First-principles data

Be2Cd3Se3Te2 (R3m), at 4 gigapascals / PBEsol / theoretical VBM–CBM gap: 0.00 eV
Mn5VTa4 (P4/mmm), +1% (001) biaxial strain / PBEsol / cell volume per atom: 13.6 Å³ per atom
C6H3Cl2NO2 (P21/m), at 2 GPa / DSH / theoretical VBM–CBM gap: 4.38 eV
KCdCO3H (P-6m2) / SevenNet-l3i5+D3(BJ) (machine-learned potential) / C44: 13.27 GPa / ν_VRH: 0.375 / polycrystalline P-wave velocity: 4.523 km s⁻¹ / aggregate shear-wave velocity VS: 2.021 km s⁻¹ / Debye temperature (elastic): 284.1 K